DFT results

second transition state in the aqueous cleavage of the Si-O bond of Si(OH)F2-OSiH3 (a cluster model of SiO2) by water (helped by ethylenediamine), 3 further explicit waters, etchant at 1 mol/L, associative path; at this point: Si-O breaks / B3LYP-D4/C-PCM / Si–O distance to the leaving group 2.286 Å / abs(ν_imag) 182 cm⁻¹
first-order saddle point on the gas-phase potential energy surface for Si(CH3)3(OCH3) + Si(NH2)(OSiH3)3 → Si(CH3)3(NH2) + Si(OCH3)(OSiH3)3, singlet path; second reactant: a molecular model of an amino group on oxide; surface modeled: silicon oxynitride / ωB97X-D3(BJ) / r(Si–O) for the bond being broken 1.92 Å / MBO(Si–O) for the breaking bond 0.57 / r(Si–N) for the bond being broken 1.82 Å / MBO(Si–N) for the breaking bond 0.88 / interatomic distance R(Si-N) of the incipient bond 2.02 Å / MBO of the forming Si–N bond 0.64
transition state 3 in the aqueous-phase Si–O scission of the SiO2 model cluster Si(OH)F2-OSiH3 by H2SO4, 3 further explicit waters, etchant at 1 mol/L, its parts already together, associative path; at this point: Si-O breaks / B3LYP-D4/C-PCM / Si–O distance to the leaving group 2.301 Å / abs(ν_imag) 162 cm⁻¹
first intermediate in the aqueous cleavage of the Si-O bond of Si(OH)2F-OSiH3 (a cluster model of SiO2) by HF with H3PO4, 3 further explicit waters, etchant at 1 mol/L, its parts already together, associative path; at this point: adduct / B3LYP-D4/C-PCM / Si–O distance to the leaving group 1.648 Å
the second transition state in the aqueous cleavage of the Si-O bond of Si(NHSiH3)(OSiH3)(OH)-OSiH3 (a cluster model of silicon oxynitride) by water, 3 further explicit waters, in pure water, associative path; at this point: H transfer / B3LYP-D4/C-PCM / Si–O distance to the leaving group 1.775 Å / abs(ν_imag) 510 cm⁻¹
the third transition state in the aqueous cleavage of the Si-O bond of Si(OH)3-OAs(OH)2 (a cluster model of arsenic-doped oxide) by HF with H3O⁺, 3 further explicit waters, etchant at 1 mol/L, its parts already together, associative path; at this point: H transfer / B3LYP-D4/C-PCM / Si–O distance to the leaving group 1.809 Å / abs(ν_imag) 664 cm⁻¹
TS1 for Si-O cleavage of Si(OH)3-OSi(OH)F2 (SiO2 cluster model) by HF + H3O⁺ in aqueous solution, 3 further explicit waters, etchant at 1 mol/L, its parts already together, associative path; at this point: Si-F forms and 2 H transfers / B3LYP-D4/C-PCM / Si–O distance to the leaving group 1.631 Å / abs(ν_imag) 223 cm⁻¹ / silicon–fluorine separation along the forming bond 2.204 Å / angle between the forming bond and the leaving-group bond 82 °
second TS of aqueous Si–O bond scission by the HF/H3O⁺ pair in Si(OSiH3)2Cl-OSiH3 (a molecular model of SiO2), 3 further explicit waters, etchant at 1 mol/L, its parts already together, associative path; at this point: H transfer / B3LYP-D4/C-PCM / Si–O distance to the leaving group 1.796 Å / abs(ν_imag) 465 cm⁻¹
second transition state in the aqueous cleavage of the Si-O bond of Si(NH2)(OH)2-OSiH3 (a cluster model of silicon oxynitride) by H3PO4, 3 further explicit waters, etchant at 1 mol/L, associative path; at this point: H transfer / B3LYP-D4/C-PCM / Si–O distance to the leaving group 1.898 Å / abs(ν_imag) 263 cm⁻¹
the first transition state in the aqueous cleavage of the Si-O bond of Si(OH)3-OSi(OH)3 (a cluster model of SiO2) by HF with H3O⁺, 3 further explicit waters, etchant at 1 mol/L, its parts already together, associative path; at this point: Si-F forms and 2 H transfers / B3LYP-D4/C-PCM / Si–O distance to the leaving group 1.627 Å / abs(ν_imag) 200 cm⁻¹ / silicon–fluorine separation along the forming bond 2.238 Å / angle between the forming bond and the leaving-group bond 82 °
intermediate in the aqueous cleavage of the Si-O bond of Si(OH)-O at a corner of the cube Si8O12, whose other corners bear H (a cluster model of SiO2) by HF, 3 further explicit waters, etchant at 1 mol/L, associative path; at this point: adduct / B3LYP-D4/C-PCM / Si–O distance to the leaving group 1.676 Å / Si-F bond length (entering group) 1.870 Å / bond angle between the newly attached and departing groups 85 °
first transition state of Si-O bond breaking in the aqueous etching of SiO2 by HF (modeled with the Si(OSiH3)2Cl-OSiH3 cluster), 3 further explicit waters, etchant at 1 mol/L, associative path; at this point: Si-F forms and 2 H transfers / B3LYP-D4/C-PCM / Si–O distance to the leaving group 1.618 Å / abs(ν_imag) 209 cm⁻¹ / silicon–fluorine separation along the forming bond 2.215 Å / angle between the forming bond and the leaving-group bond 81 °
the first intermediate in the aqueous cleavage of the Si-O bond of Si(OSiH3)2(OH)-OSiH3 (a cluster model of SiO2) by HF, 3 further explicit waters, etchant at 1 mol/L, associative path; at this point: adduct / B3LYP-D4/C-PCM / Si–O distance to the leaving group 1.766 Å / Si-F bond length (entering group) 1.756 Å / bond angle between the newly attached and departing groups 178 °
first transition state in the aqueous cleavage of the Si-O bond of Si(OH)3-OAl(OH)3⁻ (a cluster model of a silicate of Al) by HF, 3 further explicit waters, etchant at 1 mol/L, associative path; at this point: Si-F forms / B3LYP-D4/C-PCM / Si–O distance to the leaving group 1.610 Å / abs(ν_imag) 178 cm⁻¹ / silicon–fluorine separation along the forming bond 2.170 Å / angle between the forming bond and the leaving-group bond 87 °
first intermediate in the aqueous cleavage of the Si-O bond of Si(OH)3-OTi(OH)3 (a cluster model of a silicate of Ti) by water (helped by H3PO4), 3 further explicit waters, etchant at 1 mol/L, associative path; at this point: adduct / B3LYP-D4/C-PCM / Si–O distance to the leaving group 1.722 Å
second TS in the aqueous Si-O bond-breaking reaction between HF and the Si(OSiH3)(OH)2-OH cluster model of SiO2, 3 further explicit waters, etchant at 1 mol/L, associative path; at this point: H transfer / B3LYP-D4/C-PCM / Si–O distance to the leaving group 1.658 Å / abs(ν_imag) 471 cm⁻¹